First-principles data

monoclinic ZrO2 (P21/c), Ga on Zr's site, charge 0, spin 1/2, about C1 symmetry, nucleus: Zr with 7 O at 2.05 to 2.29 Å, 2.29 Å from the atom with the most spin; r²SCAN on HSE06 geometries (remark: a lower, rearranged state exists; the isotropic part is numerically unsure by about 3 MHz; the isotropic part lacks core polarization; in a test radical the isotropic part was over 25% off the all-electron value); isotropic ⁹¹Zr hyperfine coupling a 8.91 MHz
Al2O3/Al0.25Ga0.75N(0001) interface with a nearby aluminum vacancy, 3.4-Å depth in Al0.25Ga0.75N relative to interface 1, (0001) (Ga-polar) Al0.25Ga0.75N face adjoining Al2O3, bonded to 4 N atoms; HSE06 hybrid DFT (remark: one site in one model; this method missed its lab check); vertical level above valence band of Al0.25Ga0.75N (charge -2 to -3) 3.23 eV; relaxation energy after the vertical transition (charge -2 to -3) 0.74 eV; vertical level above valence band of Al0.25Ga0.75N (charge -3 to -2) 1.84 eV; relaxation energy after the vertical transition (charge -3 to -2) 0.65 eV; mass-weighted displacement ΔQ between the charge states (-2/-3) 1.8 amu^½ Å
the reactant complex of the gas-phase protolysis RhCl3 + (CH3)3CNH2 → Rh((CH3)3CNH)Cl2 + HCl, singlet; ωB97X-D3(BJ); H-Cl distance (bond that the reaction forms) 2.63 Å; H-Cl Mayer bond order (bond that the reaction forms) 0.03
Ru(0001) with its terrace covered by 1.0 I per nm², etch step *RuI + *I → RuI2(g) (the Ru is an adatom, and takes I from the terrace), A = 1.01 nm² per surface cell; r²SCAN+rVV10 (remark: not checked against measurements; the initial surface has a lower form; the open-shell product is less sure); overall barrier (largest rise from any state to a later one, desorption included) 6.21 eV
4H-silicon carbide, pair made of an Al-for-Si substitution and a Be-for-Si substitution (Al_Si–Be_Si), 4H polytype, charge -1, spin 1, on the hexagonal site of Si and the hexagonal site of Si, about C1 symmetry, nucleus: Be with 3 C at 1.78 to 1.90 Å, part of the defect, 2.19 Å from the atom with the most spin; HSE06 hybrid DFT (remark: the ground state is unsure); isotropic ⁹Be hyperfine coupling a 3.96 MHz; axial ⁹Be hyperfine coupling b (A∥ = a + 2b) 0.76 MHz; net spin on the atom (in its Voronoi cell) 0.115 electrons; net s spin on the atom (in its PAW sphere) -0.005 electrons; net p spin on the atom (in its PAW sphere) 0.062 electrons
a-Si:H supercell of composition H12Si108 (hydrogen atomic fraction 10%), reaction Si-H + HCl → Si-Cl + H2 of one molecule with one Si-H bond, reacting bond 1.49 Å long, chosen for a low transition-state energy, attacked atom Si bonded to H (1.49 Å) and three Si (2.40, 2.44, 2.47 Å), leaving atom H bonded to 1 Si; PBE0-D3(BJ) on r²SCAN+rVV10 geometries (remark: barely checked against measurements; a learned potential made the glass; other bonds change too; probably about 0.2 eV too low, to judge by coupled cluster on molecules; the highest of 2 saddles; a higher saddle may lie on the way); activation barrier (from the molecule's lowest state beside the bond) 1.03 eV
amorphous Si28B6P4O75 (BPSG, 3 B : 2 P : 14 Si), reaction P=O + H2 → P(H)-OH of one molecule with one P=O bond, at one 1.46 Å bond picked for a low transition state, with the attacked P bonded to O at 1.46, O at 1.55, O at 1.57 and O at 1.57 Å, and the double bond's O to 1 P; transition-state theory on r²SCAN+rVV10 (remark: not checked against measurements; the glass is a bond-switching model; the highest of 2 saddles; rough, as the saddle's unstable mode wasn't resolved; a higher saddle may lie on the way; no tunnelling or back reaction); log10 of the prefactor in s⁻¹ (including the zero-point term, 25 °C) 10.0; log10 of the rate constant in s⁻¹ (once the molecule is beside the bond, 400 °C) 1.5; log10 of the rate per bond in s⁻¹ (in equilibrium with the gas at 1 bar, 400 °C) -6.5; log10 of the prefactor in s⁻¹ (including the zero-point term, 400 °C) 10.8; log10 of the rate constant in s⁻¹ (once the molecule is beside the bond, 900 °C) 5.6; log10 of the rate per bond in s⁻¹ (in equilibrium with the gas at 1 bar, 900 °C) -1.3
unsupported (100) nanosheet comprising 6 cationic layers of orthorhombic Pca21-Hf0.5Zr0.5O2, polar axis ∥ c, Hf–Zr alternating planes, 1×2 cell, bare, 2 In on Hf and 1 V_O per 51 Å² cell, dopants one cation layer beneath the surface at the lower-vacuum-level face (as found before doping); r²SCAN+rVV10 (remark: not checked against measurements); solution energy (taking up bixbyite In2O3 and giving off monoclinic HfO2) 0.705 eV per In; change on doping in the vacuum-level step (face with the higher vacuum level before doping minus face with the lower vacuum level before doping) -0.19 eV
zinc-blende ZnSe (F-43m), As on Zn's site, charge +1, no free-carrier scattering, 1e20 defects/cm³; r²SCAN + T-matrix and Boltzmann transport (remark: this method missed its lab check on dopants that give free carriers; the defect's scattering is probably a little low); lattice thermal conductivity at 200 K 14.9 W/(m K); lattice thermal conductivity at 400 K 8.48 W/(m K); lattice thermal conductivity at 600 K 5.81 W/(m K)
amorphous ternary oxide containing indium and zinc in a mole ratio of 1 to 1, O atom (bonded to 2 In and 1 Zn; 3.61 Å from the defect) at an O vacancy holding one H (charge -1; as H on metal; the missing O was bonded to 1 In and 2 Zn; nearest metals Zn at 1.7 Å, In at 1.9 Å, Zn at 2.0 Å, Zn at 3.1 Å and Zn at 3.4 Å); LAK on r²SCAN geometries (remark: such values missed their lab check; a learned potential made the glass; it may ionize in a larger cell; metals trap two of the electrons, and in HSE06 such forms are almost never as stable as charge +1); quadrupole coupling C_Q of ¹⁷O 3.28 MHz
oxidative addition reaction IrCl(CO)2 + CH3CH2I → Ir(C2H5)ClI(CO)2 in the gas phase; transition-state theory with Eckart tunneling on PW6B95-D3(BJ)//ωB97X-D3(BJ) (remark: the same calculation in ωB97M-V missed its lab check on rates; may be far slower at low pressure; backside and radical paths weren't searched); log10 of the rate constant in cm³ molecule⁻¹ s⁻¹ (100 °C, high-pressure limit) -16.1; log10 of the rate constant in cm³ molecule⁻¹ s⁻¹ (200 °C, high-pressure limit) -15.9; log10 of the rate constant in cm³ molecule⁻¹ s⁻¹ (300 °C, high-pressure limit) -15.8; log10 of the rate constant in cm³ molecule⁻¹ s⁻¹ (400 °C, high-pressure limit) -15.6
OH-terminated α-cristobalite SiO2(101) with 4.9 single Si-OH groups per nm², band of the Si-O stretch of OH bonded to Si (mixed with the bend of OH bonded to Si; motion of the slab's own bonds; the higher in wavenumber of 2 such; 2 modes per cell) at the reacting site before the step O-SiMe3* + AlMe2(OiPr) → O-AlMe(OiPr)* + SiMe4 (earlier: SiMe3(NMe2) binds at O-H and loses NMe2 as HNMe2), A_cell = 1.6 nm²; rev-vdW-DF2 (remark: not checked against measurements); infrared intensity (per cell, field normal to the surface) 2.5 km/mol
Si-Si bond oxidation by peracetic acid in water (Si cluster model SiF3-SiH2SiH3), stepwise oxidation mechanism, 3 additional explicit waters, etchant concentration 1 mol/L; LC-ωPBE-D3(BJ)/SMD//B3LYP-D4 (remark: this method missed its lab check); Gibbs energy of the reactant complex relative to the separated reactants (25 °C) 28.0 kJ/mol; Gibbs energy of the first transition state relative to the separated reactants (Si-O forms and H transfer, 25 °C) 30.4 kJ/mol; Gibbs energy of the intermediate relative to the separated reactants (adduct, 25 °C) 25.6 kJ/mol; Gibbs energy of the second transition state relative to the separated reactants (2 Si-O bonds form, Si-Si breaks and O-O breaks, 25 °C) 63.0 kJ/mol; Gibbs energy of the product complex relative to the separated reactants (25 °C) -515.8 kJ/mol
the reaction Al(CH3)* → Al* + CH3* on Al-terminated Al3Ta(110) precovered with 9.3 C per nm², 1.4 nm² cell; rev-vdW-DF2 (remark: the layer has a lower arrangement that the search missed; the surface itself rearranges; counts from the reactant's rearranged layer; the top may be too high, as its layer is in a higher form than the reactant's; the search may have missed a lower arrangement of the layer; may include a further rebuilding of the surface); Al-C distance in the transition state (breaking bond) 2.56 Å; magnitude of the transition state's imaginary frequency (rigid slab) 66 cm-1; zero-point correction to the forward barrier -0.02 eV
CuAu-I ordered In0.5Ga0.5As (No. 115), Os-for-Ga substitution (Os_Ga), In and Ga in alternate (001) planes (the real alloy is mostly random), charge +1, atom: As with 1 Os at 2.37 Å, 1 Ga at 2.54 Å and 2 In at 2.67 Å, 2.4 Å from the defect; r²SCAN ΔSCF (remark: such values missed their lab check; one k-point can split like atoms by about 0.3 eV); core-level As 3d binding-energy shift (relative to the perfect crystal) 0.35 eV; initial-state part of the As 3d shift (relative to the perfect crystal) 0.46 eV; final-state (screening) part of the As 3d shift (relative to the perfect crystal) -0.11 eV
2H-tungsten disulfide, pair made of a C-for-S substitution and a Mo-for-W substitution (C_S–Mo_W), 2H polytype, at the measured lattice, charge 0, Cs symmetry, local vibrational mode: the 2nd highest of 5; r2SCAN meta-GGA; isotope shift of the harmonic wavenumber (¹³C in place of ¹²C at the defect's C) -23.6 cm-1
dissociation of adsorbed CCCH2CH2C(O)O into adsorbed CCCH2CHC(O)O and H on Ir(100); r²SCAN+rVV10//rev-vdW-DF2 (remark: not checked against measurements); reaction energy (each species adsorbed separately) -0.16 eV
gas-phase dissociation La(NEtMe)2(OH) → La(NEtMe)2 + OH; ωB97M-V//ωB97X-D3(BJ) (remark: not checked against measurements); bond dissociation energy at 0 K 5.34 eV
amorphous ternary oxide containing gallium and zinc in a mole ratio of 1 to 2, O atom (neighbours Ga at 1.83 Å (which has 4 O), Zn at 2.03 Å (4 O), Zn at 2.03 Å (4 O), Zn at 2.11 Å (5 O)), melt-quench model no. 3, without defects, 1 eV smearing, energy calibration from the experimental ZnO peak position; LAK with a full core hole on r²SCAN geometries (remark: such values missed their lab check; a learned potential made the glass); onset of the O K-edge absorption (where the cross-section reaches 0.25 Mb) 532.18 eV; centroid of the O K-edge absorption (over 528 to 548 eV) 538.53 eV; peak energy of the O K-edge absorption (1st of 2 peaks) 535.4 eV; peak energy of the O K-edge absorption (2nd of 2 peaks) 543.9 eV
Co(tmeda)Cl2 adsorbed on Si-terminated CoSi2(111) precovered with 8.1 Cl per nm², 1.49 nm² cell, tmeda: tetramethylethylenediamine; r²SCAN+rVV10//rev-vdW-DF2 (remark: the same calculation in rev-vdW-DF2 missed its lab check on clean surfaces; the surface itself rearranges; an adsorbed state may be short-lived; the clean surface was searched harder than the layer; it binds differently on the clean surface); change in adsorption energy from the clean surface (positive if weaker) 1.38 eV
initially bare (1-102) surface of α-Al2O3 after O → 2 Cl exchange at 0.8 O sites per nm², reaction O(surface) + 2 HCl(g) → 2 Cl(surface) + H2O(g), A = 1.22 nm² per surface cell; (RPA+rSE)@PBEsol//r²SCAN+rVV10 (remark: not checked against measurements); mean reaction energy (from zero up to this coverage) -0.96 eV
C diffusion along the coincidence interface of Ir(111) with two sheets of graphene, lattice-matched at 13:16 surface cells with a 13.9° twist, mismatch strain of -0.5% and -0.5% taken up by graphene; rev-vdW-DF2 (remark: the same calculation in r2SCAN missed its lab check; an idealized interface); energy of the substitutional C above the most stable state of C there 1.92 eV; energy of the interstitial C above the most stable state of C there 0.00 eV
reaction [CeF2(H2O)6]²⁺ ⇌ [CeF2(OH)(H2O)4]⁺ + H2O + H⁺ in aqueous solution; r²SCAN-D4/SMD//B3LYP-D4 with 12 explicit outer waters (remark: the same calculation in ωB97M-V/SMD missed its lab check; the method's mean absolute error on like measurements is 2.6 log units); pKa at 25 °C 0.9
the aqueous cleavage of the Si-Si bond of SiH(SiH3)2-SiH3 (a cluster model of silicon) by OH⁻, 3 further explicit waters, etchant at 1 mol/L, associative path; PBE0-D3(BJ)/SMD//B3LYP-D4 (remark: this method missed its lab check); Gibbs energy of the second transition state relative to the separated reactants (Si-Si breaks, 25 °C) 61.0 kJ/mol